DFT results

r2SCAN predicts that Ca2Zn3InGa4 (space group P-4m2) has a states at the Fermi level per eV per atom of its element (Ca 3d) of 0.27, a states at the Fermi level per eV per atom of its element (Zn 3d) of 0.012, a states at the Fermi level per eV per atom of its element (In 5s) of 0.012, a states at the Fermi level per eV per atom of its element (In 5p) of 0.15, a states at the Fermi level per eV per atom of its element (Ga 4s) of 0.032 and a states at the Fermi level per eV per atom of its element (Ga 4p) of 0.39.